Within GGA-PBEsol, AcCuO6Se in P312 (remark: doubtful: two programs disagree under PBEsol) is found to have a largest spin moment on one atom of 0.908 μB.

intermetallic ZrAuAl2 in P4/mmm was studied in PET-OMAD-S (machine-learned potential) (remark: without LO-TO splitting), where its highest zone-center phonon equals 322 cm-1.